First-principles data

formula  space group  case  functional  remark  result
LaScTe  P4/nmm  -  revPBE  -  electronic density of states near the Fermi level (within about 0.2 eV) 0.905 states/eV per atom
InGa2AlP4  Amm2  -  DFT (LDA)  -  orientationally averaged effective hole mass (harmonic average) 0.226 m0
zinc silicon nitride (ZnSiN2)  R-3m  (11-20) face, 5.6 Å thick layer  DFT-PBE  -  valence band maximum below the vacuum level 5.3 eV
WMoS4  P-3m1  Mo_i× center, 48-atom supercell, elemental reference states  SevenNet-l3i5 (machine-learned potential)  doubtful: it includes the strain energy of another functional's geometry  formation energy E_f 1.4 eV